With rev-vdW-DF2, we obtain for the band of the bend of OH bonded to Mo (one mode per cell) at the reacting site before the step O-MoCl3(OH)* + H2O → O-MoCl2(OH)2* + HCl (earlier: MoCl5 binds at O-H and loses Cl as HCl, then H2O replaces the grafted group's Cl with OH, releasing HCl) on α-cristobalite SiO$_2$(101) with a single-silanol density of 4.9 nm⁻² (1.6 nm² cell) (remark: such values missed their lab check in r2SCAN+rVV10) a harm. freq. of 1109 cm-1.